Calculated properties

compound & space group & method & result \\
\hline
tetragonal Ag4Pd4Ge & I4/mmm & PBEsol+DMFT & largest paramagnetic-state d-shell local moment at long times 0.017 μ_B; largest instantaneous d-shell moment m_inst 0.629 μ_B; m*/m_band 1.024 \\
Ba2Ge3Si & P-6m2 & HISS+SOC & calculated electronic band gap 0.00 eV \\